Simulation summary

Task: estimate the LAK result for ScIrCo2 (space group P4/mmm, tetragonal).
Answer: calculated band gap E_g 0.0 eV

Q: What does RS-DDH give for C4H5N3O2 (space group P1) (at 3 GPa)?
A: The calculated band gap E_g is 4.2 eV.

Task: estimate the HSE06 hybrid DFT result for UCuSn (space group P63/mmc, hexagonal) (biaxially strained by +1% in the (0001) plane).
Answer: calculated band gap E_g 0.0 eV
Experimentally, unstrained UCuSn (CaIn2 type, P63/mmc) has a band gap of 0 eV (a metal, no gap).

Q: What does B3LYP give for RbMgCrCl6 (space group P312, trigonal) (ferromagnetic)?
A: The calculated band gap E_g is 4.4 eV.

Q: What does r2SCAN meta-GGA give for InGaPSb (space group R3m, rhombohedral) (-1.5% [11-20] uniaxial strain)?
A: The calculated band gap E_g is 0.0 eV.

Task: estimate the r2SCAN meta-GGA result for LiCd2GaSe3S (space group Cm) (Cm order with 50% unlike pairs).
Answer: calculated band gap E_g 1.3 eV

Q: What does PBEsol+DMFT give for TiCrIrZn (space group F-43m, cubic) (-2% [001] uniaxial strain)?
A: The calculated band gap E_g is 0.0 eV.

Task: estimate the DD-r²SCANH result for SbGaCl6 (space group R-3, rhombohedral).
Answer: calculated band gap E_g 3.4 eV

Task: estimate the mBEEF result for Zr2CoAu3 (space group P4mm, tetragonal) (with the lattice vectors of Zr2PdAu3).
Answer: calculated band gap E_g 0.0 eV

Task: estimate the DFT (PBEsol) result for HgMgS2 (space group R3m, rhombohedral).
Answer: calculated band gap E_g 0.7 eV

Task: estimate the M11 result for Cd4ZnSTeSe3 (space group C2) (+2.4% uniaxial strain along [010]).
Answer: calculated band gap E_g 6.6 eV

Q: What does MS2 give for RbScSSe (space group R3m, rhombohedral)?
A: The calculated band gap E_g is 1.9 eV.

Q: What does HISS give for Mo5Ru2 (space group C2/m, monoclinic)?
A: The calculated band gap E_g is 0.0 eV.

Q: What does HSE06 hybrid DFT give for rhombohedral UCdO4 (biaxially strained by +1.5% in the (0001) plane)?
A: The calculated band gap E_g is 3.5 eV.

Q: What does HSE06 hybrid DFT give for Nb2TiGeC4 (space group P3m1, trigonal) (with the lattice vectors of Nb2TiSiC4)?
A: The calculated band gap E_g is 0.0 eV.

Q: What does r²SCAN+rVV10 give for Ni3S4 (space group R-3m, rhombohedral)?
A: The calculated band gap E_g is 0.0 eV.